First-principles data

Crystal; Case; Functional; Remark; Result
anatase polymorph of TiO2 with 1 Al and 1 Ta incorporated substitutionally at Ti sites for every 8 formula units; lowest arrangement found, stress-free, space group P-42m; r²SCAN+rVV10; not checked against measurements; "average length of the bonds to titanium 1.945 Å; smallest nearest-neighbor distance around Ti 1.886 Å; CN_eff(Ti) 5.9; largest titanium shift from the ideal position 0.05 Å; average length of the bonds to aluminum 1.906 Å; smallest nearest-neighbor distance around Al 1.889 Å"
TiO2 (rutile phase, 8-f.u. supercell, 1 Ti replaced with Hf); (110) film clamped to the lattice of IrO2, space group Imm2; r²SCAN+rVV10; "not checked against measurements; functionals give different space groups; for one orientation of the dopants"; "average length of the bonds to titanium 1.951 Å; smallest nearest-neighbor distance around Ti 1.866 Å; CN_eff(Ti) 5.5; largest titanium shift from the ideal position 0.20 Å; average length of the bonds to hafnium 2.056 Å; smallest nearest-neighbor distance around Hf 1.999 Å"
TiO2 (anatase, 8 f.u.) with 2 of the Ti sites occupied by Er and 1 of the O sites vacant; lowest arrangement found, stress-free, space group P1; r²SCAN+rVV10; "not checked against measurements; the anatase cell is probably only metastable; the anatase cell is partly reconstructed"; "average length of the bonds to titanium 1.900 Å; smallest nearest-neighbor distance around Ti 1.729 Å; CN_eff(Ti) 4.9; largest titanium shift from the ideal position 0.71 Å; average length of the bonds to erbium 2.236 Å; smallest nearest-neighbor distance around Er 2.114 Å"
anatase TiO2 with 2 Dy for Ti and 1 O vacancy in 16 formula units; lowest arrangement found, stress-free, space group P1; r²SCAN+rVV10; "not checked against measurements; the anatase cell is probably only metastable"; "average length of the bonds to titanium 1.934 Å; smallest nearest-neighbor distance around Ti 1.814 Å; CN_eff(Ti) 5.6; largest titanium shift from the ideal position 0.38 Å; average length of the bonds to dysprosium 2.207 Å; smallest nearest-neighbor distance around Dy 2.104 Å"
α-PbO2-type polymorph of TiO2 with 2 La-for-Ti and 2 F-for-O substitutions in 8 f.u.; lowest arrangement found, stress-free, space group P-1; r²SCAN+rVV10; "not checked against measurements; the α-PbO2-type cell is partly reconstructed; the α-PbO2-type cell's phonons weren't tested"; "average length of the bonds to titanium 1.929 Å; CN_eff(Ti) 5.2; average length of the bonds to lanthanum 2.455 Å; CN_eff(La) 7.5"
rutile phase of TiO2; (001) film clamped to the lattice of RhO2, space group P42/mnm; r²SCAN+rVV10; not checked against measurements; "average length of the bonds to titanium 1.938 Å; smallest nearest-neighbor distance around Ti 1.922 Å; CN_eff(Ti) 6; largest titanium shift from the ideal position 0.00 Å; largest oxygen shift from the ideal position 0.01 Å"
rutile TiO2; (101) film at +2% biaxial strain, space group P1; r²SCAN+rVV10; "not checked against measurements; its symmetry isn't settled"; "average length of the bonds to titanium 1.959 Å; smallest nearest-neighbor distance around Ti 1.885 Å; CN_eff(Ti) 5.8; largest titanium shift from the ideal position 0.11 Å; largest oxygen shift from the ideal position 0.02 Å"
anatase TiO2 with 4 interstitial H and 1 Ti vacancy in 16 formula units; lowest arrangement found, stress-free, space group P-4; r²SCAN+rVV10; not checked against measurements; "average length of the bonds to titanium 1.943 Å; CN_eff(Ti) 5.9; average length of the bonds to hydrogen 0.993 Å; CN_eff(H) 1"
rutile TiO2 with 3 Ce for Ti in 8 formula units; one quasi-random cell, stress-free, space group C2; r²SCAN+rVV10; not checked against measurements; "average length of the bonds to titanium 1.932 Å; smallest nearest-neighbor distance around Ti 1.807 Å; CN_eff(Ti) 5.1; largest titanium shift from the ideal position 0.42 Å; average length of the bonds to cerium 2.226 Å; smallest nearest-neighbor distance around Ce 2.150 Å"
Ce-substituted anatase TiO2 (2 Ce on Ti sites per 8 formula units); one quasi-random cell, stress-free, space group P-1; r²SCAN+rVV10; "not checked against measurements; the anatase cell is partly reconstructed"; "average length of the bonds to titanium 1.928 Å; smallest nearest-neighbor distance around Ti 1.853 Å; CN_eff(Ti) 5.6; largest titanium shift from the ideal position 0.81 Å; average length of the bonds to cerium 2.281 Å; smallest nearest-neighbor distance around Ce 2.195 Å"
rutile TiO2 with 2 Ti replaced by Y and 2 O by Cl in a supercell of 8 formula units; lowest arrangement found, stress-free, space group Imma; r²SCAN+rVV10; not checked against measurements; "average length of the bonds to titanium 1.927 Å; smallest nearest-neighbor distance around Ti 1.802 Å; CN_eff(Ti) 4.9; largest titanium shift from the ideal position 0.52 Å; average length of the bonds to yttrium 2.254 Å; smallest nearest-neighbor distance around Y 2.212 Å"
rutile TiO2 with 1 Ti replaced by La and 1 O by Cl in a supercell of 8 formula units; lowest arrangement found, stress-free, space group Imm2; r²SCAN+rVV10; not checked against measurements; "average length of the bonds to titanium 1.915 Å; smallest nearest-neighbor distance around Ti 1.745 Å; CN_eff(Ti) 5; largest titanium shift from the ideal position 0.58 Å; average length of the bonds to lanthanum 2.377 Å; smallest nearest-neighbor distance around La 2.312 Å"
C-substituted anatase TiO2 (1 C on Ti sites per 8 formula units); stress-free, space group P1; r²SCAN+rVV10; not checked against measurements; "average length of the bonds to titanium 1.916 Å; CN_eff(Ti) 5.2; average length of the bonds to carbon 1.284 Å; CN_eff(C) 3"
(Al + Ta)-doped rutile TiO2 (8-f.u. cell, Ti sites substituted with 1 Al and 1 Ta); lowest arrangement found, (110) film clamped to the lattice of IrO2, space group Cm; r²SCAN+rVV10; "not checked against measurements; for one orientation of the dopants"; "average length of the bonds to titanium 1.947 Å; smallest nearest-neighbor distance around Ti 1.823 Å; CN_eff(Ti) 5.3; largest titanium shift from the ideal position 0.26 Å; average length of the bonds to aluminum 1.936 Å; smallest nearest-neighbor distance around Al 1.889 Å"
rutile TiO2 with 1 Ge for Ti in 8 formula units; (110) film clamped to the lattice of IrO2, space group Cm; r²SCAN+rVV10; "not checked against measurements; for one orientation of the dopants"; "average length of the bonds to titanium 1.949 Å; smallest nearest-neighbor distance around Ti 1.854 Å; CN_eff(Ti) 5.4; largest titanium shift from the ideal position 0.19 Å; average length of the bonds to germanium 1.923 Å; smallest nearest-neighbor distance around Ge 1.893 Å"
anatase polymorph of TiO2 with 1 Al and 1 V incorporated substitutionally at Ti sites for every 8 formula units; lowest arrangement found, stress-free, space group P2; r²SCAN+rVV10; not checked against measurements; "average length of the bonds to titanium 1.938 Å; smallest nearest-neighbor distance around Ti 1.883 Å; CN_eff(Ti) 5.9; largest titanium shift from the ideal position 0.10 Å; average length of the bonds to aluminum 1.901 Å; smallest nearest-neighbor distance around Al 1.860 Å"